Simulation summary

We ran LDA on Zn₂Ge₃O₈ (space group C2/m, #12) and found that its electron band mass is 0.26 m0.
We ran HSE06 on BaPb₄Se₅ (space group Immm, #71) and found that its atomic volume is 31 Å^3/atom.
When a neutral Zn vacancy (next to 7 Ca, 1 Sr and 6 Zn) in SrCa5Zn6 (space group C2/m) (36-atom cell, from the pure elements) is calculated with HSE06 (remark: doubtful: it includes the strain energy of another functional's geometry), the E_form is 0.7 eV.
We ran PBEsol on Vac_Zn× in Cu₂ZnSnO₄ (space group C2/m, #12) (32-atom supercell, referenced to the pure elements) and found that its E_form is 3.5 eV.
When the (112̄0) surface plane of Mg₂CdHgSe₄ (space group P3m1, #156) (8.6 Å thick film) is calculated with HSE06, the electron affinity (EA) is 3.9 eV.
We ran PBEsol on Te substituting for Zn in ZnAl2O4 spinel (space group Fd-3m) (1 in 8) and found that its calculated highest occupied to lowest unoccupied eigenvalue gap is 1.383 eV.
We ran MACE-MPA-0 (machine-learned potential) on TaNb₃Mn₂In₂ (space group I4/mmm, #139) and found that its transverse sound velocity vt of the polycrystalline aggregate is 1.832 km s⁻¹ and its Debye characteristic temperature from elastic data is 238.1 K.
We ran HSE06 on Nb_Ta (site 1 of 2) in Ta₂WMoC₄ (space group P3m1, #156) (1 in every 8 substituted) and found that its density of electronic states g(E) within roughly 0.4 eV on either side of the Fermi level is 0.363 states/eV per atom.
When FeNi₆ (space group R3̄, #148) is calculated with HLE17, the net spin moment is 0.9 Bohr magnetons per atom.
When the (100) surface plane of BaZn₂Al₅ (space group Immm, #71) (10.6 Å thick film) is calculated with GAM (remark: doubtful: it includes the strain energy of another functional's geometry), the E_surf is 0.8 J/m^2.
We ran r²SCAN on CdSnSb2 (space group I-42d) and found that its Voigt–Reuss–Hill shear modulus is 20.13 GPa, its Young's modulus (Voigt–Reuss–Hill average) is 52.21 GPa, its second-order elastic constant C11 is 60.49 GPa, its second-order elastic constant C12 is 33.81 GPa, its second-order elastic constant C13 is 34.09 GPa and its second-order elastic constant C33 is 59.97 GPa.
When the (112̄0) surface plane of TiCrAlC (space group P6̄m2, #187) (5.8 Å thick film) is calculated with r²SCAN, the density of electronic states g(E) within roughly 0.2 eV on either side of the Fermi level is 0.549 states/eV per atom.
We ran HSE06 on Pt₆AgAu₃Cu₄ (space group P1, #1) and found that its density of electronic states g(E) within roughly 0.4 eV on either side of the Fermi level is 0.372 states/eV per atom.
We ran HSE06 on Inᵢ× in In₃GaAl₄N₈ (space group Pm, #6) (simulation box of 32 atoms) (remark: doubtful) and found that its total spin moment per cell is 0.250 Bohr magnetons and its largest local spin magnetic moment μ_spin is 0.027 Bohr magnetons.
When Ge₂Bi₂Se₅ (space group P3̄m1, #164) is calculated with rev-vdW-DF2, the electron band mass is 0.14 m0.
When Ti5Ru3 (space group P4/mmm) is calculated with PET-MAD-S 1.6 (machine-learned potential), the bulk modulus B0 is 138 GPa.
When MnCr₂TeO₈ (space group Cmmm, #65) is calculated with PBEsol (remark: not the ground state), the density of electronic states g(E) within roughly 0.4 eV on either side of the Fermi level is 0.342 states/eV per atom, the spin polarisation of the electronic states near the Fermi level is 54.59 % and the largest local spin magnetic moment μ_spin is 2.183 Bohr magnetons.
When Pt_Pd in Pd₂AgZn (space group Fm3̄m, #225) (1 in every 16 substituted) is calculated with MS1 (remark: doubtful: it includes the strain energy of another functional's geometry), the substitution energy E_sub is 0.2 eV.
We ran PET-OMAD-S (machine-learned potential) on the (110) surface of CaMgGa2 (space group Fm-3m) (9.8 Å film) and found that its E_surf is 0.6 J/m^2.
We ran r²SCAN on the (101) surface plane of BaNiAuP (space group P4/nmm, #129) (11.0 Å thick film) and found that its E_surf is 0.7 J/m^2.
We ran r2SCAN+rVV10 on the (0001) surface plane of Au₂Sn₃ (space group P6₃/mmc, #194) (19.7 Å thick film) and found that its workfunction is 4.4 eV.
When S substituting for N (site 5 of 5) in V2W4CN5 (space group P3m1) (20% S) is calculated with r2SCAN+SOC, the density of electronic states g(E) within roughly 0.4 eV on either side of the Fermi level is 0.343 states/eV per atom.
We ran vdW-DF-cx on the (100) surface plane of Li₃ClI₂ (space group Imm2, #44) (8.6 Å thick film) (remark: doubtful: it includes the strain energy of another functional's geometry) and found that its E_surf is 0.2 J/m^2.
When the (110) surface plane of Nb₄Mo₃Cr (space group P4/mmm, #123) (4.5 Å thick film) is calculated with r²SCAN, the density of electronic states g(E) within roughly 0.2 eV on either side of the Fermi level is 0.991 states/eV per atom, the spin polarisation of the electronic states near the Fermi level is 4.67 % and the largest local spin magnetic moment μ_spin is 2.585 Bohr magnetons.